First-principles data

When phosphorus occupying the silicon site at a triple Shockley fault with (5,3) stacking on the (0001) plane of silicon carbide (SiC) (P6₃mc) (polytype: 4H, Zhdanov order: toward the Si face, charge: +1, reference: same defect at the bulk cubic site on the polar fault's lower-energy side) is calculated with HSE06 on r2SCAN geometries (VASP) (remark: not checked against measurements; uncertain by about 0.01 eV from the potential step across the fault), the site energy (0.9 Å from the fault's middle towards the anion face, in cubic stacking) is 0.165 eV, the site energy (1.6 Å from the fault's middle towards the cation face, in hexagonal stacking) is 0.240 eV and the site energy (3.5 Å from the fault's middle towards the anion face, in cubic stacking) is 0.097 eV.

We ran r2SCAN (VASP) on substitutional N on the Ge site at the (111) intrinsic stacking fault in germanium (Ge) (Fd-3m) (+1 charge state, referenced to the corresponding site in the bulk) (remark: not checked against measurements) and found that its site energy (0.4 Å from the fault's middle, in hexagonal stacking) is -0.009 eV, its site energy (2.9 Å from the fault's middle, in hexagonal stacking) is 0.033 eV, its site energy (3.7 Å from the fault's middle, in cubic stacking) is -0.017 eV and its site energy (10.3 Å from the fault's middle, in cubic stacking) is 0.004 eV.

We ran HSE06 on r2SCAN geometries (VASP) on In on Si's site at the I3 (T2) stacking fault on (0001) in Si (P63/mmc) (charge -1, relative to its site in the bulk) (remark: not checked against measurements) and found that its site energy (1.2 Å from the fault's middle, in hexagonal stacking) is 0.025 eV and its site energy (2.0 Å from the fault's middle, in cubic stacking) is 0.066 eV.

When Ca solute atom at an Ga lattice site, coherent TB on (111), in gallium(III) phosphide (GaP) (F-43m) (rotational twin, q = -1, referenced to the corresponding bulk site on the polar fault's low-energy side) is calculated with PBEsol on rescaled r2SCAN geometries (VASP) (remark: not checked against measurements; uncertain by about 0.005 eV from the potential step across the fault), the site energy (1.2 Å from the fault's middle towards the anion face, in hexagonal stacking) is -0.052 eV and the site energy (2.0 Å from the fault's middle towards the cation face, in cubic stacking) is -0.104 eV.

We ran r2SCAN (VASP) on Si on Ga's site at the coherent twin boundary on (111) in GaAs (F-43m) (a rotation twin, charge +1, relative to its site in the bulk on the polar fault's lower-energy side) (remark: not checked against measurements; uncertain by about 0.005 eV from the potential step across the fault) and found that its site energy (1.2 Å from the fault's middle towards the anion face, in hexagonal stacking) is 0.004 eV, its site energy (2.0 Å from the fault's middle towards the cation face, in cubic stacking) is -0.017 eV, its site energy (4.5 Å from the fault's middle towards the anion face, in cubic stacking) is 0.000 eV and its site energy (5.3 Å from the fault's middle towards the cation face, in cubic stacking) is -0.002 eV.